First-principles data

Si0.5Ge0.5(100)-(2×1), with one Cl on each dimer atom, recoil ejection of SiCl from the surface, kick along the outward normal to the group SiCl as a whole, which has 3 Si-Ge bonds to the surface and whose Si lies 2.03 Å below the highest atom, 1.22 nm² cell at 0 K | r²SCAN molecular dynamics (remark: not checked against measurements) | estimated residual outward kinetic energy of SiCl after escape, for a recoil energy of 7.69 eV 0.46 eV | estimated residual outward kinetic energy of SiCl after escape, for a recoil energy of 8.155 eV 0.89 eV